DFT results

## bare W(110), reaction SiMe2(NMe2)2 → C6H17N2Si* + H* (by C-H scission; SiMe2(NMe2)2 = bis(dimethylamino)dimethylsilane), 1.13 nm² cell
optB88-vdW//r2SCAN+rVV10 results
remark: r2SCAN+rVV10 missed its lab check on barriers
activation energy from the adsorbed state: 0.34 eV
apparent activation energy relative to the separated reactants: -1.27 eV

## monoclinic HfO2 in P21/c, interstitial Ti, charge +2, atom: Ti with 6 O at 1.93 to 2.50 Å and 2 Hf at 2.53 Å, part of the defect
HSE06 ΔSCF on r2SCAN geometries results
remark: such values missed their lab check, which had only other elements; the ground state's spin is unsure
Ti 2p core-level shift with respect to Ti_Hf in the 0 charge state: -3.49 eV

## surface reaction SiF2CH3_ads → CH3_ads + SiF2_ads on Mo3Si(110), Si termination
RPBE//rev-vdW-DF2 results
remark: not checked against measurements
reaction energy with each species adsorbed separately: 0.15 eV

## the gas-phase ion-pair formation e⁻ + PtF4 → PtF3⁺ + F⁻ + e⁻
PBE0-D3(BJ)//ωB97X-D3(BJ) results
remark: not checked against measurements; a ground state's spin is unsure
thermodynamic threshold (T = 0 K): 11.35 eV

## SiO2 on 4H-SiC(0001) and (000-1) (model 3), Si atom (bonded to 3 C at 2.00 to 2.02 Å; 0.0 Å from the defect's centre; 0.4 Å into the 4H-SiC from the interface at the Si face (0001) of 4H-SiC) at a Si dangling bond (backed by three C) (charge -1; 0.4 Å into the 4H-SiC from the interface at the Si face (0001) of 4H-SiC) in a stack
r2SCAN ΔSCF on HSE06 geometries results
remark: atoms' shifts narrowly missed their lab check; one small model of the interface; the frozen core made Si's shifts 12% too large in test molecules
Si 2p core-level shift relative to the same atom in the defect-free structure: -2.13 eV

## fluorine incorporated in place of oxygen in an amorphous In-Ga-O network (In-to-Ga ratio of 1 to 1)
DD-PBE0 results
remark: a learned potential made the glass; not checked against measurements; some sites trap no further electrons; some of its traps are shallow in r2SCAN, and may ionise in a larger cell
transition energy E(+1/-1), standard deviation over sites: 0.32 eV

## Al(CH3)2Cp adsorbed on Al/Ir-terminated IrAl(110)
r2SCAN+rVV10//rev-vdW-DF2 results
remark: the same calculation in rev-vdW-DF2 missed its lab check on binding energies
ΔG of adsorption at 200 °C and a pressure of 10 Pa, harmonic adsorbate model: -1.97 eV
ΔG of adsorption at 300 °C and a pressure of 10 Pa, harmonic adsorbate model: -1.62 eV
ΔG of adsorption at 400 °C and a pressure of 10 Pa, harmonic adsorbate model: -1.28 eV

## V_OH defect (one H inside an O vacancy) in a-In-Ga-Zn-O with In:Ga:Zn = 5:1:6, q = +1, H–Ga = 1.64 Å, H–Zn = 1.86 Å, nearest O at 2.75 Å from H
DFT-r2SCAN results
remark: a learned potential made the glass; this method's wavenumbers just missed their lab check
frequency of the highest harmonic H mode: 1586 cm-1
Bader charge of H: -0.44 e

## gas-phase reaction Sc(allyl)3 → Sc(allyl)2 + allyl
PBE0-D3(BJ) results
remark: not checked against measurements
enthalpy of bond dissociation at 298 K: 274.2 kJ mol⁻¹
ΔrS(298 K, 1 bar): 176 J/(mol K)

## elementary step CH3CC* + O* → CH2CC* + OH* on Cu(111)
harmonic transition-state theory on optB88-vdW//rev-vdW-DF2 results
remark: the same calculation in rev-vdW-DF2 missed its lab check on barriers
log10(k_f/s⁻¹) at 200 °C, per site at unit coverages: 7.3
log10(k_f/s⁻¹) at 300 °C, per site at unit coverages: 8.1
log10(k_f/s⁻¹) at 400 °C, per site at unit coverages: 8.7
log10 of the site-normalized backward rate constant in s⁻¹ at unit coverages, 300 °C: 10.4

## thermal atomic layer deposition of Rh on Rh(111) using [RhCl(CO)2]2, NH3 and H2, pulsed in that order, doses: 10 Pa for 2 s then 100 Pa for 10 s then 100 Pa for 10 s, with 5 s purges
a mean-field microkinetic model on rev-vdW-DF2 (worse than guessing on published processes) results
remark: this model missed its lab check; the model has no sink for the precursor's carbon, so any that stays limits growth
minimum temperature of the ALD window, scanned from 50 to 400 °C: 100 °C

## third intermediate in the aqueous cleavage of the Si-N bond of Si(CH3)(NH2)2-NHSiH3 (a cluster model of SiCN) by HF2⁻, 3 further explicit waters, etchant at 1 mol/L, associative path; at this point: adduct
ωB97M-V/SMD//B3LYP-D4 results
Wiberg bond index (WBI) for the Si-N bond to the departing group: 0.31
IAO partial charge of the central Si: 1.72 e
IAO-derived partial atomic charge on the N being displaced: -0.96 e
WBI of the newly formed Si–F bond: 0.49